Simulation summary

| Compound | Case | Method | Remark | ΔEB(O 1s, initial state) with respect to the pristine-film O average [eV] | Initial-state O 1s core-level shift (CLS) from the same atom's binding energy in the pristine structure [eV] |
|---|---|---|---|---|---|
| amorphous In-Ga-Zn-O (In:Ga:Zn = 3:2:1) | O atom (bonded to 2 In and 1 Ga; 3.04 Å from the defect) at an O vacancy holding one H (charge +1; as H on metal; the missing O was bonded to 1 Ga and 3 Zn; nearest metals Ga at 1.8 Å, Zn at 2.1 Å, Zn at 2.4 Å, Zn at 2.5 Å and In at 3.2 Å) | DFT (r2SCAN) | not checked against measurements; a learned potential made the glass; without the cell's charged background, about 0.2 eV higher per unit of positive charge; with the core hole its sign may differ | -0.21 | -0.04 |
| amorphous In-Ga-Zn-O (In:Ga:Zn = 2:1:2) | O atom (bonded to 2 Ga and 1 Zn; 2.91 Å from the defect) at an O vacancy with one H 3.5 Å away (charge -1; as H on metal; the missing O was bonded to 1 In, 1 Ga and 1 Zn; the metals nearest to the vacant site are Zn at 1.7 Å, In at 1.9 Å, In at 2.4 Å, Zn at 3.3 Å and In at 3.4 Å) | DFT (r2SCAN) | not checked against measurements; a learned potential made the glass; it may ionize in a larger cell; metals trap two of the electrons, and in HSE06 such forms are almost never as stable as charge +1; without the cell's charged background, about 0.2 eV higher per unit of positive charge; with the core hole its sign may differ | 0.30 | -0.10 |
| amorphous Ga-Zn mixed oxide with a molar Ga-to-Zn ratio of 2:1 | O atom (bonded to 3 Ga; 2.55 Å from the defect) at an O vacancy (charge 0; the missing O was bonded to 2 Ga and 1 Zn; nearest metals Ga at 1.6 Å, Zn at 1.8 Å, Ga at 2.3 Å, Ga at 2.5 Å and Zn at 3.4 Å) | DFT (r2SCAN) | not checked against measurements; a learned potential made the glass; with the core hole its sign may differ | 0.48 | 0.00 |
| amorphous In-Ga-Zn oxide (In:Ga:Zn = 4:2:3) | O atom (bonded to 3 In; to 4 In without the defect; 2.36 Å from the defect) at an O vacancy (charge +2; the missing O was bonded to 2 In, 1 Ga and 1 Zn; nearest metals In at 2.1 Å, Zn at 2.3 Å, Ga at 2.5 Å, In at 2.7 Å and In at 3.4 Å) | DFT (r2SCAN) | not checked against measurements; a learned potential made the glass; without the cell's charged background, about 0.2 eV higher per unit of positive charge; with the core hole its sign may differ | -0.13 | 0.33 |